crystal & case & method & remark & result \\
\hline
amorphous In-Ga-Zn oxide (In:Ga:Zn = 3:2:1) & O atom (neighbours Ga at 1.82 Å (which has 4 O), Ga at 1.88 Å (5 O), In at 2.10 Å (6 O); 3.42 Å from the defect) at an O vacancy holding two H (charge 0; as two H on metals; the missing O was bonded to 3 In and 1 Ga; nearest metals In at 2.1 Å, Ga at 2.2 Å, In at 2.4 Å, In at 2.4 Å and Ga at 3.7 Å) & r2SCAN & such values missed their lab check; a learned potential made the glass; the sign means little, as η is near 1 & ¹⁷O quadrupolar coupling constant C_Q 3.72 MHz; quadrupole asymmetry parameter η 0.91 \\
the gas-phase insertion Pt(MeCp)(CH3)3 + SiF2 → Pt(SiF2CH3)(MeCp)(CH3)2 & - & PW6B95-D3(BJ)//ωB97X-D3(BJ) & the same calculation in ωB97M-V missed its lab check on transition metals' reaction enthalpies & reaction enthalpy ΔH$_r$ (298 K) -284.0 kJ mol⁻¹ \\
gaseous CBrI2 & name: bromodiiodomethyl radical & G0W0@ωB97X-D3(BJ)//ωB97X-D3(BJ) & not checked against measurements & E$_B$ of occupied level 7 (numbered from the HOMO, degenerate levels grouped) 11.0 eV; E$_B$ of occupied level 8 (numbered from the HOMO, degenerate levels grouped) 12.4 eV; E$_B$ of occupied level 9 (numbered from the HOMO, degenerate levels grouped) 13.4 eV; E$_B$ of occupied level 10 (numbered from the HOMO, degenerate levels grouped) 13.9 eV; E$_B$ of occupied level 11 (numbered from the HOMO, degenerate levels grouped) 14.1 eV; E$_B$ of occupied level 12 (numbered from the HOMO, degenerate levels grouped) 14.4 eV \\
Si monovacancy on C40 NbSi$_2$(10$\bar{1}$1) with Si termination & top atoms shifted to the lowest form found in the cut's own cell & r2SCAN & not checked against measurements; its lowest form is 2 × Si vacancy plus Si adatom; this form of the face wouldn't be stable in equilibrium & effective formation energy at 300 °C relative to the stoichiometric bulk crystal 0.20 eV \\